Na2PdO3 in C2/m, no. 12 by SevenNet-0 (machine-learned potential) => lowest optical phonon at the zone centre (negative if imaginary) 124.0 cm⁻¹
FeSi2 in P4/mmm, no. 123, +2% uniaxial strain along [001] by DFT (LDA) => lowest optical phonon at the zone centre (negative if imaginary) 230.6 cm⁻¹